First-principles data

Q: What does GGA-PBEsol give for the band of the bend of SiH bonded to three Si (4 modes per cell) at the reacting site after the step Si-H* + Si(nPr)Cl3 → Si-Si(nPr)Cl2* + HCl on Si(100)-(2×1), with one H on each dimer atom (1.2 nm² cell) (remark: not checked against measurements; the product may have lower forms; rough, from few k-points)?
A: The infrared intensity (per cell, summed over both in-plane directions) is 1100 km/mol.